First-principles data

crystal & system & theory & remark & RMS field spread σ$_B$ of the whole In, Ga and H EPR hyperfine pattern about its center of gravity [mT] & rms EPR linewidth ΔB$_{rms}$ (whole pattern, In, Ga and H hyperfine structure, top-contributing nucleus left out) [mT] & normalized participation ratio of the spin density (~170-atom cell) \\
\hline
InGaZnO$_4$ in a low-density amorphous state at 5.53 g/cm³ & O vacancy holding one H (charge 0; as H on metal; the missing O was bonded to 1 In and 2 Ga; nearest metals Ga at 1.7 Å, In at 2.3 Å, Ga at 2.5 Å, Ga at 3.5 Å and Zn at 3.6 Å) & LAK on r2SCAN geometries & not checked against measurements; a learned potential made the glass; it may ionize in a larger cell; this form is never the stable one in HSE06 & 345.2 & 15.8 & 0.048 \\